Computed values

[r2SCAN on HSE06 geometries] c-silicon, aluminum–gold defect pair (AlSi–AuSi), charge -1, spin 1/2, about Cs symmetry, nucleus: Si with 3 Si at 2.32 to 2.37 Å and 1 Au at 2.40 Å, with the most spin, mean of 2 alike: net spin on the atom (in its Voronoi cell) = 0.176 electrons